Computed values

[PET-MAD-S 1.6 (machine-learned potential)] KCsPH5 (space group No. 8) (remark: without LO-TO splitting): highest Γ-point phonon frequency = 2094 cm-1
[rVV10] C18H12ClN3O3 (space group P-1) (remark: without LO-TO splitting): highest Γ-point phonon frequency = 3208 cm-1
[r2SCAN meta-GGA] CaGeTe2 (space group No. 74): CBM effective mass = 0.12 m₀
[HISS] C4H10F4GeS2 (space group No. 14), at 1.5 GPa: theoretical direct band gap = 6.602 eV
[vdW-DF2] VK2Cl5Br (space group No. 107): magnetic moment = 0.11 μB per atom
[r2SCAN meta-GGA] AlWBa2O6 (space group No. 225): lattice constant a = 7.931 Å, density ρ = 7.741 g/cm³, avg. NN distance r_NN = 2.136 Å
[HSE06 hybrid DFT] AgPt5 (space group No. 123), (100) biaxial strain, ε_∥ = +1.6%, ε_⊥ = 0: theoretical band gap = 0.00 eV
[GGA-PBEsol] RhAu (space group I41/amd): formation energy from the elements = 0.21 eV/atom
[GGA-PBEsol] holmium digallide (HoGa2) (space group No. 227): density ρ = 9.005 g/cm³, avg. NN distance r_NN = 2.863 Å, lattice constant a = 7.658 Å, average Ga-site bond length (6 nearest neighbors) = 2.707 Å
[GGA-PBEsol] germanium-III, under biaxial strain of +3% in the (100) plane: photon energy at which the absorption coefficient reaches 10 μm⁻¹ = 0.943 eV, reflectance at 589 nm = 64.54 %, index of refraction n for 589 nm light = 5.379, extinction coefficient k at 589 nm = 4.470, index of refraction n for 193 nm light = 0.746, extinction coefficient k at 193 nm = 2.411 [experiment: unstrained Ge (Fd-3m): refractive index = 4 (rounded)]
[DFT-LDA] CuBaSi2 (space group No. 63): DOS within ~0.2 eV of E_F = 0.468 states/eV per atom
[r2SCAN meta-GGA] CuAg2Li3 (space group No. 38), under biaxial strain of -2% in the (001) plane: atomic volume = 14.9 Å³/atom
[DFT-LDA] LiSbO2 (space group No. 11): theoretical band gap = 3.06 eV
[HSE06 hybrid DFT] Pd3V (space group No. 194): DOS within ~0.2 eV of E_F = 0.492 states/eV per atom, maximum atom-resolved spin moment = 2.216 Bohr magnetons
[DFT-LDA] ordered Sr0.5Ca0.5Sb2O4 (space group No. 8): theoretical band gap = 2.78 eV
[evGW@r²SCAN] B7PAs2Sb4 (space group R3m): theoretical direct band gap = 1.734 eV